DFT results

SnSi7C8 in Pm / PET-OMAD-S (machine-learned potential) (remark: without LO-TO splitting) / highest optical phonon frequency at Γ 900 cm-1
cubic niobium(III) nitride, under an applied pressure of 3 GPa / PET-OMAD-S (machine-learned potential) (remark: without LO-TO splitting) / highest optical phonon frequency at Γ 448 cm-1